Computed values

compound	symmetry	case	method	remark	result
Al1 Sc2 Y1	P4mm	-	DFT-HSE06	-	calculated band gap 0.00 eV
(010)-oriented Mo1 N3 Y1 surface	P2₁/m	film 7.3 angstroms in thickness	DFT-PBEsol	-	surface energy 1.21 J/m²
(100)-oriented F3 Li2 Rb1 surface	Immm	film 9.6 angstroms in thickness	r2SCAN+SOC	-	ionization energy 7.17 eV
Cl4 O1 Re1	I4	neutral Vac_O, supercell size: 30 atoms	r2SCAN+rVV10	doubtful	net spin moment of the cell 7 μB; largest spin moment on one atom 0.937 μB
NiSeO3	Pnma	(100) surface, 11.7 Å film	DFT-PBEsol	not the ground state	ionization energy 6.24 eV
As2 La8 S3 Sb3	C2/m	-	DFT-HSE06	-	formation energy -1.87 eV per atom
As3 Ga8 P5	P3m1	Al_Ga (site 2 of 8), site fraction 1/24	OFR2	doubtful: it includes the strain energy of another functional's geometry	substitution energy -0.40 eV
Ca3 Hf1 N6 Sn2	C2/m	-	DFT-PBEsol	-	formation energy -0.94 eV per atom
Ta3Nb8	C2/m	Hf substituting for Ta (site 1 of 2), 11.1% Hf	DFT-r2SCAN	-	density of states within about 0.4 eV of the Fermi level 1.348 states/eV per atom
Ca2ScO3	Immm	(001) surface, 4.9 Å film	DFT-HSE06	-	density of states within about 0.2 eV of the Fermi level 0.287 states/eV per atom
L21 NbNi₂Sn	-	neutral Vac_Ni, supercell size: 32 atoms	DFT-PBEsol	-	density of states within about 0.4 eV of the Fermi level 0.700 states/eV per atom
Al1 O9 Sc1 Y4	P2₁/c	-	DFT-r2SCAN	-	bulk modulus 127 GPa
Ga1 N1 Y3	Cmcm	neutral Vac_N, supercell size: 30 atoms	DFT-r2SCAN	-	mean outward shift of the defect site's first shell of neighbours 0.100 Å; largest shift of a host atom 0.115 Å
Pt3 S4 Se4 V1	-	2D form	HLE17	doubtful	electron affinity 6.81 eV
Cu3 Te4 Zn1	P4̄3m	neutral Oᵢ, 32-atom supercell, referenced to the pure elements	DFT-HSE06	doubtful: it includes the strain energy of another functional's geometry	formation energy -0.39 eV
Ir2 Pt1 Zr1	P4/mmm	neutral Vac_Ir, 32-atom supercell, referenced to the pure elements	r2SCAN+rVV10+SOC	doubtful: it includes the strain energy of another functional's geometry	formation energy 2.51 eV